SiH2F dissociation into SiH2 and F on NiSi(111); non-spin-polarized r2SCAN+rVV10//rev-vdW-DF2 (remark: the same calculation in rev-vdW-DF2 missed its lab check; these minima needn't be the lowest); ETS − E_min, with min the local minimum just before the transition state: 0.209 eV; transition-state energy relative to the local minimum just after it on the reaction path: 0.930 eV
Si(CH3)3(OH)* → Si(CH3)2(OH)* + CH3* on Ru(0001); non-spin-polarized r2SCAN+rVV10//rev-vdW-DF2 in VASP (remark: the same calculation in rev-vdW-DF2 missed its lab check; these minima needn't be the lowest); ETS − E_min, with min the local minimum just before the transition state: 0.764 eV; transition-state energy relative to the local minimum just after it on the reaction path: 1.205 eV
reaction CH3CH2C* → CH3CHC* + H* on tetragonal MoSi2(112); non-spin-polarized r2SCAN+rVV10//rev-vdW-DF2 (remark: the same calculation in rev-vdW-DF2 missed its lab check; these minima needn't be the lowest); ETS − E_min, with min the local minimum just before the transition state: 1.218 eV; transition-state energy relative to the local minimum just after it on the reaction path: 1.151 eV
CH2NH2 dissociation into CHNH2 and H on NiAl(110); non-spin-polarized r2SCAN+rVV10//rev-vdW-DF2 in VASP (remark: the same calculation in rev-vdW-DF2 missed its lab check; these minima needn't be the lowest); ETS − E_min, with min the local minimum just before the transition state: 0.602 eV; transition-state energy relative to the local minimum just after it on the reaction path: 0.409 eV
Si3H8 dissociation into SiH3SiH2SiH2 and H on CoSi2(111); non-spin-polarized r2SCAN+rVV10//rev-vdW-DF2 (remark: the same calculation in rev-vdW-DF2 missed its lab check; these minima needn't be the lowest); ETS − E_min, with min the local minimum just before the transition state: 0.224 eV; transition-state energy relative to the local minimum just after it on the reaction path: 0.804 eV
the reaction Mo(NH2)F3* + H* → Mo(NH2)F2* + HF* on β-Mo2N(001); non-spin-polarized r2SCAN+rVV10//rev-vdW-DF2 (remark: the same calculation in rev-vdW-DF2 missed its lab check; these minima needn't be the lowest); ETS − E_min, with min the local minimum just before the transition state: 1.882 eV; transition-state energy relative to the local minimum just after it on the reaction path: 0.310 eV
reaction Al(CH3)ClF* → Al(CH3)F* + Cl* on γ-TiAl(110); non-spin-polarized r2SCAN+rVV10//rev-vdW-DF2 (remark: the same calculation in rev-vdW-DF2 missed its lab check; these minima needn't be the lowest); ETS − E_min, with min the local minimum just before the transition state: 0.303 eV; transition-state energy relative to the local minimum just after it on the reaction path: 0.050 eV
reaction Ta(HF)NF* → TaNF* + HF* on ε-TaN(10-11); non-spin-polarized r2SCAN+rVV10//rev-vdW-DF2 (remark: the same calculation in rev-vdW-DF2 missed its lab check; these minima needn't be the lowest); ETS − E_min, with min the local minimum just before the transition state: 0.154 eV; transition-state energy relative to the local minimum just after it on the reaction path: 0.355 eV
the reaction SiBrCH3* → SiCH3* + Br* on C54-TiSi2(111); non-spin-polarized r2SCAN+rVV10//rev-vdW-DF2 in VASP (remark: the same calculation in rev-vdW-DF2 missed its lab check; these minima needn't be the lowest); ETS − E_min, with min the local minimum just before the transition state: 0.416 eV; transition-state energy relative to the local minimum just after it on the reaction path: 0.029 eV
elementary step cyclo[C(CH2)CHCHCHCH]* → cyclo[C(CH)CHCHCHCH]* + H* on the Ir(111) surface; non-spin-polarized r2SCAN+rVV10//rev-vdW-DF2 (remark: the same calculation in rev-vdW-DF2 missed its lab check; these minima needn't be the lowest); ETS − E_min, with min the local minimum just before the transition state: 1.105 eV; transition-state energy relative to the local minimum just after it on the reaction path: 0.404 eV
CH3NC dissociation into CH2NC and H on RhAl(110); non-spin-polarized r2SCAN+rVV10//rev-vdW-DF2 (remark: the same calculation in rev-vdW-DF2 missed its lab check; these minima needn't be the lowest); ETS − E_min, with min the local minimum just before the transition state: 1.500 eV; transition-state energy relative to the local minimum just after it on the reaction path: 0.063 eV
Al(C2H5)Cl2 dissociation into Al(C2H5)Cl and Cl on RuAl(100); non-spin-polarized r2SCAN+rVV10//rev-vdW-DF2 (remark: the same calculation in rev-vdW-DF2 missed its lab check; these minima needn't be the lowest); ETS − E_min, with min the local minimum just before the transition state: 0.649 eV; transition-state energy relative to the local minimum just after it on the reaction path: 0.051 eV
HCO dissociation into CH and O on IrAl(110); non-spin-polarized r2SCAN+rVV10//rev-vdW-DF2 in VASP (remark: the same calculation in rev-vdW-DF2 missed its lab check; these minima needn't be the lowest); ETS − E_min, with min the local minimum just before the transition state: 1.102 eV; transition-state energy relative to the local minimum just after it on the reaction path: 0.968 eV
elementary step cyclo[C(CH2CH3)CH2CH2CH2CH2CH]* → cyclo[C(CH2CH3)CH2CH2CH2CHCH]* + H* on the Mo(321) surface; non-spin-polarized r2SCAN+rVV10//rev-vdW-DF2 in VASP (remark: the same calculation in rev-vdW-DF2 missed its lab check; these minima needn't be the lowest); ETS − E_min, with min the local minimum just before the transition state: 0.203 eV; transition-state energy relative to the local minimum just after it on the reaction path: 0.653 eV